* wurtzite AlN with 8.33% Zn and 8.33% Zr on the cation sublattice, (0001) film at 0% biaxial strain, one quasi-random Al40Zn4Zr4N48 cell: DFT-PBEsol (remark: the same calculation in r2SCAN+rVV10 missed its lab check) ε_∞ perpendicular to c 5.12, high-frequency dielectric constant parallel to the c axis 5.46
* wurtzite AlN doped with 50% Sc on the cation sites, with the dopants aligned in continuous columns along the c axis, stress-free, Al24Sc24N48 cell: hybrid DFT (HSE06) (remark: the same calculation in r2SCAN+rVV10 missed its lab check) ε_∞ perpendicular to c 5.03, high-frequency dielectric constant parallel to the c axis 5.27
* Gd-substituted wurtzite GaN (33.3% cation-site substitution), (0001) film at -3% biaxial strain, one quasi-random Ga32Gd16N48 cell: r²SCAN+rVV10 (remark: this method missed its lab check) ε_∞ perpendicular to c 6.25, high-frequency dielectric constant parallel to the c axis 6.34
* Gd-substituted wurtzite Al₀.₆₇Sc₀.₃₃N (8.33% cation-site substitution), stress-free, one quasi-random Al28Sc16Gd4N48 cell: DFT (LDA) (remark: the same calculation in r2SCAN+rVV10 missed its lab check) ε_∞ perpendicular to c 5.73, high-frequency dielectric constant parallel to the c axis 5.96